DFT results

Q: What does MACE-MPA-0 (machine-learned potential) give for CdBi2O4 (space group C2/m)?
A: The lowest optical phonon at the zone centre (negative if imaginary) is -48.19 cm⁻¹.

Q: What does TPSS give for Sr2ScInTe4 (space group P2/m) (remark: doubtful: it includes the strain energy of another functional's geometry)?
A: The formation energy is -1.27 eV/atom.